compound & case & theory & remark & E$_{rel}$ of the initial state (ref. charge-neutral passivated site alone and free NH$_3$) [eV] \\
\hline
Si DB (back bonds: 2 Ge, 1 Si) near the HfO$_2$/SiO$_2$/Si$_{0.75}$Ge$_{0.25}$(001) interface (Si$_{0.75}$Ge$_{0.25}$ pseudomorphic to Si) & 0.6 Å into the Si0.75Ge0.25 from interface 4, the lower (001) face of Si0.75Ge0.25 against SiO2, total charge 0, reaction: Si-H + NH3 → Si-NH2 + H2 & r²SCAN+rVV10 & one path at one site in one model; the bonds that change differ from those named; an end point may not be fully relaxed; not checked against measurements & 0.27 \\